Calculated properties

With r2SCAN+D3(BJ)-ATM, we obtain for a tungsten atom occupying a scandium lattice site (3-fold site) in Sc<sub>3</sub>C<sub>2</sub>Sb (space group P6<sub>3</sub>/mmc) (site fraction 1/18) (remark: doubtful: the cells may differ in a second way, such as a distortion that only some of them made, so their differences needn't come from the stated change) a substitution energy of -0.4 eV.
Calculations on the (100) surface of Au3InSbBi (space group P21/m) (14.8 Å film) with PBEsol yield a surface energy of 0.5 J/m2.